With r2SCAN, we obtain for P on Si's site near Si on Co's site in cobalt silicide (CoSi) (space group P2₁3, No. 198) (remark: not checked against measurements; may not be converged with the cell's size) a formation energy referenced to P substituting for Co of -0.79 eV.